Calculated properties

Within r2SCAN+rVV10, a Mo atom occupying a Ge lattice site (Mo_Ge) in ordered GeSe0.25S0.75 (space group P-1) (an ordered alloy, on the 2i site with 3 S neighbours at a mean 2.44 Å) (remark: the spin is unsure) is found to have a number of unpaired electrons per defect of charge +1 of 3, a number of unpaired electrons per defect of charge 0 of 2, a number of unpaired electrons per defect of charge -1 of 1, a number of unpaired electrons per defect of charge -2 of 0.0, a Mo local moment for q = +1 (PAW sphere) of 2.35 μ_B and a Mo local moment for q = 0 (PAW sphere) of 1.69 μ_B.
Within r²SCAN, a Sb atom occupying an Al lattice site (Sb_Al) in ordered In0.5Al0.5P (space group P-4m2) is found to have a number of unpaired electrons per defect of charge +2 of 0.0, a number of unpaired electrons per defect of charge +1 of 1, a number of unpaired electrons per defect of charge 0 of 0.0, a number of unpaired electrons per defect of charge -1 of 1, a Sb local moment for q = +1 (PAW sphere) of 0.09 μ_B and a Sb local moment for q = -1 (PAW sphere) of 0.21 μ_B.
An interstitial Co atom (Co_i) in hafnium oxide HfO2 (space group P42/nmc) was studied in r²SCAN (remark: a lower state may be missing), where its number of unpaired electrons per defect of charge 0 equals 1, its number of unpaired electrons per defect of charge -1 equals 0.0 and its number of unpaired electrons per defect of charge -3 equals 0.0.
Ru on C's site in Si2CN4 (space group Aea2) was studied in r²SCAN (remark: the spin is unsure), where its number of unpaired electrons per defect of charge +2 equals 0.0, its number of unpaired electrons per defect of charge +1 equals 1, its number of unpaired electrons per defect of charge -1 equals 1, its number of unpaired electrons per defect of charge -3 equals 1, its number of unpaired electrons per defect of charge -4 equals 0.0 and its Ru local moment for q = +1 (PAW sphere) equals 0.61 μ_B.
An Ir atom occupying a Mg lattice site (Ir_Mg) in ordered Mg0.75Cd0.25Te (space group P-43m) (an ordered alloy) was studied in r2SCAN+rVV10 (remark: the spin is unsure), where its number of unpaired electrons per defect of charge +2 equals 1, its number of unpaired electrons per defect of charge 0 equals 3, its number of unpaired electrons per defect of charge -1 equals 2, its Ir local moment for q = +2 (PAW sphere) equals 0.48 μ_B, its Ir local moment for q = 0 (PAW sphere) equals 1.68 μ_B and its Ir local moment for q = -1 (PAW sphere) equals 1.22 μ_B.
A Pd atom occupying an Al lattice site (Pd_Al) in ordered AlSb0.75As0.25 (space group P-43m) (an ordered alloy) was studied in r2SCAN+rVV10 (remark: the spin is unsure), where its number of unpaired electrons per defect of charge +1 equals 0.0, its number of unpaired electrons per defect of charge 0 equals 1, its number of unpaired electrons per defect of charge -2 equals 1, its Pd local moment for q = 0 (PAW sphere) equals 0.25 μ_B and its Pd local moment for q = -2 (PAW sphere) equals 0.30 μ_B.
An interstitial Ag atom (Ag_i) in cubic CaF2 was studied in r²SCAN (remark: the spin is unsure; a lower state may be missing; the guest may have taken a host atom's site), where its number of unpaired electrons per defect of charge -1 equals 0.0.
An interstitial C atom (C_i) in ordered ZnSe0.25S0.75 (space group P-43m) (an ordered alloy) was studied in r²SCAN (remark: the spin is unsure; a lower state may be missing), where its number of unpaired electrons per defect of charge +2 equals 0.0, its number of unpaired electrons per defect of charge +1 equals 1, its number of unpaired electrons per defect of charge 0 equals 2, its number of unpaired electrons per defect of charge -1 equals 1, its C local moment for q = +1 (PAW sphere) equals 0.19 μ_B and its C local moment for q = 0 (PAW sphere) equals 0.60 μ_B.
Ir on Ce's site in ceria (CeO2) (space group Fm-3m) was studied in r²SCAN (remark: the spin is unsure), where its number of unpaired electrons per defect of charge -3 equals 0.0.
A Ta atom occupying a Sb lattice site (Ta_Sb) in antimonselite (Sb2Se3) (on the 4c site with 5 Se neighbours at a mean 2.84 Å) was studied in r2SCAN+rVV10 (remark: the spin is unsure), where its number of unpaired electrons per defect of charge +2 equals 0.0, its number of unpaired electrons per defect of charge +1 equals 1, its number of unpaired electrons per defect of charge 0 equals 0.0 and its number of unpaired electrons per defect of charge -2 equals 0.0.
Within r²SCAN, a Pt atom occupying a Sr lattice site (Pt_Sr) in cubic SrTiO3 (space group Pm-3m) (remark: the spin is unsure) is found to have a number of unpaired electrons per defect of charge +6 of 2, a number of unpaired electrons per defect of charge +5 of 1, a number of unpaired electrons per defect of charge +4 of 0.0, a number of unpaired electrons per defect of charge +1 of 1 and a number of unpaired electrons per defect of charge 0 of 0.0.
An interstitial Co atom (Co_i) in t-Te was studied in r2SCAN+rVV10 (remark: a lower state may be missing), where its number of unpaired electrons per defect of charge +1 equals 2, its number of unpaired electrons per defect of charge 0 equals 1, its Co local moment for q = +1 (PAW sphere) equals 1.72 μ_B and its Co local moment for q = 0 (PAW sphere) equals 1.22 μ_B.
Ge on Al's site in Al2SbAs (space group P-4m2) (an ordered alloy) was studied in r2SCAN+rVV10, where its number of unpaired electrons per defect of charge +1 equals 0.0 and its number of unpaired electrons per defect of charge 0 equals 1.
Within r2SCAN+rVV10, Cu on Al's site in AlSb (space group F-43m) (remark: the spin is unsure) is found to have a number of unpaired electrons per defect of charge -1 of 1, a number of unpaired electrons per defect of charge -2 of 0.0 and a Cu local moment for q = -1 (PAW sphere) of 0.14 μ_B.
Within r²SCAN, a Zn atom occupying a Ba lattice site (Zn_Ba) in rhombohedral BaTiO3 (remark: the spin is unsure) is found to have a number of unpaired electrons per defect of charge +4 of 2, a number of unpaired electrons per defect of charge +2 of 0.0, a number of unpaired electrons per defect of charge 0 of 0.0 and a Zn local moment for q = +4 (PAW sphere) of 0.08 μ_B.
Within r²SCAN, a Sr atom occupying a W lattice site (Sr_W) in tungsten oxide WO3 (space group P21/c) (remark: the spin is unsure) is found to have a number of unpaired electrons per defect of charge +4 of 2, a number of unpaired electrons per defect of charge +2 of 0.0, a number of unpaired electrons per defect of charge 0 of 0.0, a number of unpaired electrons per defect of charge -2 of 0.0, a number of unpaired electrons per defect of charge -4 of 0.0 and a Sr local moment for q = +4 (PAW sphere) of 0.00 μ_B.